DFT results

F-43m InSb(110) on P-4m2 InGaSb2(100) [zincblende (110)] was studied in r2SCAN+rVV10 with dielectric-dependent hybrid r2SCAN band edges (remark: not checked against measurements), where its VBO (InSb relative to InGaSb2) equals -0.06 eV and its CBO (InSb relative to InGaSb2) equals -0.05 eV.

Rh(111) on top of Si3N4(0001) (α-silicon nitride type) was studied in r2SCAN+rVV10 (remark: this method failed its lab check), where its ideal work of separation (W_sep) equals 2.13 J m-2, its interfacial work of adhesion (bounded above by 2γ of the metal) equals 2.13 J m-2 and its angle of contact equals 102 °.

Within HSE06, substitutional In on Ge or Si sites at the Ge/Si(111) interface (1.95×10¹⁴ per cm²) is found to have an energy with respect to the main interfacial site when replacing Si in the silicon interior of 0.45 eV, an energy with respect to the main interfacial site when replacing Ge in the first atomic layer of germanium of 0.08 eV, an energy at the substitutional site in the second Ge atomic layer relative to the main interface site of 0.00 eV and an energy with respect to the main interfacial site when replacing Ge in the germanium interior of -0.05 eV.

Within r2SCAN+rVV10, Pd(001) on top of wurtzite-type ZnO(10−10) (remark: this method failed a lab check: a work of adhesion's change between two substrates) is found to have an ideal work of separation (W_sep) of 1.92 J m-2, an interfacial work of adhesion (bounded above by 2γ of the metal) of 1.92 J m-2 and an angle of contact of 95 °.

the ML ZrS2/TaSe2 interface was studied in r2SCAN+rVV10 with HSE06 band edges (remark: this method failed a lab check: a barrier's change between two contacts, against spectra), where its n-SBH equals 0.544 eV and its p-SBH equals 1.443 eV.

F-43m AlP(110) on Fd-3m Si(110), fit 2 was studied in r2SCAN+rVV10 with HSE06 band edges (remark: this method missed its lab check), where its VBO (AlP relative to Si) equals -1.09 eV and its CBO (AlP relative to Si) equals 0.06 eV. Measurements on the interface of AlP with Si find a valence band offset of 1.35 eV (Si's edge is the higher).

trigonal Ge2Sb2Te5(0001) grown on cubic SrN2O6(111) was studied in r2SCAN+rVV10 with HSE06 band edges, where its VBO (Ge2Sb2Te5 relative to SrN2O6) equals 4.97 eV and its CBO (Ge2Sb2Te5 relative to SrN2O6) equals -0.48 eV.

Within r2SCAN+rVV10 with HSE06 band edges, chalcopyrite CuBS2(103) grown on hexagonal BaAgSb(0001) is found to have a VBO (CuBS2 relative to BaAgSb) of -2.09 eV and a CBO (CuBS2 relative to BaAgSb) of 0.30 eV.